compound & case & functional & remark & result \\
\hline
Si(001)-(2×1) with all other surface sites capped by H & reaction CH3* + H* → CH4(g) (recombinative desorption) at the two atoms of one dimer (Si-CH3 and Si-H), 2.36 nm² slab cell & transition-state theory on HSE06-D3(BJ)//r2SCAN+rVV10 with a CCSD(T) cluster correction & r2SCAN+rVV10 missed its lab check on barriers & log10[k(400 °C)/s⁻¹] -9.6; log10[k(600 °C)/s⁻¹] -4.3; log10[k(800 °C)/s⁻¹] -1.0; log10[k(1000 °C)/s⁻¹] 1.3 \\
amorphous SiO₂ surface bearing 4.1 OH per square nanometer & etch step (*O)3SiF + HF(g) + iPrOH(g) → (*O)2SiF2 + *OH + CH3(CH(CH3)(OH))(g) (HF breaking the Si-O back bond, with iPrOH as the proton's relay), cleavage of the 1.61 Å bond of the Si initially coordinated by F at 1.58 Å and O at 1.60, 1.61 and 1.63 Å, cell area 1.45 nm² & transition-state theory on HSE06-D3(BJ)//r2SCAN+rVV10 & r2SCAN+rVV10 missed its lab check on barriers; one patch of a glass that a learned potential made; one site of one small amorphous model; the reference surface relaxed to a lower form; the surface is metastable, as it has a lower form & log₁₀ of the surface reaction rate constant k (s⁻¹) from the adsorbed state at 25 °C -4.3; log₁₀ of the surface reaction rate constant k (s⁻¹) from the adsorbed state at 250 °C 2.7; log₁₀ of the surface reaction rate constant k (s⁻¹) from the adsorbed state at 600 °C 6.4 \\
Si₀.₅Ge₀.₅(001) 2×1 surface under H coverage & reaction H* + H* → H2(g) (recombinative desorption) at the two atoms of one dimer (Si-H and Si-H), 2.46 nm² slab cell & transition-state theory on HSE06-D3(BJ)//r2SCAN+rVV10 & r2SCAN+rVV10 missed its lab check on barriers; one random arrangement of the alloy & log10[k(400 °C)/s⁻¹] -5.7; log10[k(600 °C)/s⁻¹] -1.3; log10[k(800 °C)/s⁻¹] 1.5; log10[k(1000 °C)/s⁻¹] 3.4 \\